Formula & Case & Theory & Remark & Result \\
\hline
amorphous SiO$_{2}$ layer between (110)-oriented molybdenum electrodes with an additional 1.8 oxygen atoms per square nanometre & O atom (bonded to 2 Si at 1.62 Å and 1 La at 2.91 Å; bonded to the added La; 3.8 Å into the amorphous SiO2 from the electrode's outer plane) at La on Mo's site (1.6 Å into the amorphous SiO2 from the electrode's outer plane) in a stack & PBEsol ΔSCF on r2SCAN geometries & atoms' shifts narrowly missed their lab check; one small model of the interface; the stack has a lower, rebuilt form; includes a wider rearrangement of the stack; atoms move off their sites; the shift's zero is unsure by a few tenths of an eV & O 1s BE shift (reference: mean peak position in defect-free amorphous SiO$_{2}$, 3–5.5 Å from the metal) 0.62 eV; O 1s core-level shift in the initial-state approximation, referenced to the average over sites 3–5.5 Å from the metal in defect-free a-SiO$_{2}$ 0.63 eV; core-hole screening contribution to the O 1s binding energy shift, referenced to the average over sites 3–5.5 Å from the metal in defect-free a-SiO$_{2}$ -0.01 eV \\
film of Hf$_{0.5}$Zr$_{0.5}$O$_{2}$ on SiO$_{2}$-covered Si(001) & O atom (bonded to 1 Hf at 1.93 Å and 1 Zr at 1.99 Å with an angle of 102°; 2.4 Å from the defect's centre; 0.2 Å into the amorphous SiO2 from the SiO2/Hf0.5Zr0.5O2 interface nearest the channel's lower face) at interstitial H (charge -1; 2.2 Å into the amorphous SiO2 from the SiO2/Hf0.5Zr0.5O2 interface nearest the channel's lower face) in a stack & PBEsol ΔSCF on HSE06 geometries & atoms' shifts narrowly missed their lab check; one small model of the interface & XPS binding-energy shift of O 1s from the same atom's defect-free value -1.96 eV; O 1s binding-energy shift excluding final-state screening, vs. the same atom with no defect -1.35 eV; contribution of final-state screening to the oxygen 1s XPS shift compared with the same atom without the defect -0.61 eV \\
amorphous In-Ga-Zn oxide (In:Ga:Zn = 2:3:1) & O atom (neighbours Ga at 1.87 Å (which has 4 O), Ga at 1.94 Å (5 O), In at 2.29 Å (6 O)), defect-free, quenched sample 5 & HSE06 ΔSCF on r2SCAN geometries & not checked against measurements; a learned potential made the glass & oxygen 1s core-level binding energy minus its mean value in the film without defects -0.22 eV \\
amorphous In-Ga mixed oxide with a molar In-to-Ga ratio of 3:1 & O atom (neighbours Ga at 1.87 Å (which has 5 O), Ga at 1.92 Å (4 O), In at 2.33 Å (6 O), In at 2.45 Å (6 O); 1.84 Å from the defect) at an O vacancy (charge +2; the missing O was bonded to 3 In and 1 Ga; nearest metals In at 2.1 Å, Ga at 2.4 Å, In at 2.5 Å, In at 2.7 Å and Ga at 3.3 Å) & HSE06 ΔSCF on r2SCAN geometries & not checked against measurements; a learned potential made the glass; without the cell's charged background, about 0.2 eV higher per unit of positive charge & oxygen 1s core-level binding energy minus its mean value in the film without defects 0.56 eV \\